First-principles data

At the DD-PBE0 on HSE06 geometries level, the sodium–titanium complex (NaMg–TiMg) in MgO (charge 0, spin 1/2, about Cs symmetry) shows a total magnesium spin population of 0.01 electrons, a total sodium spin population of 0.00 electrons, a total oxygen spin population of 0.10 electrons and a total titanium spin population of 0.90 electrons.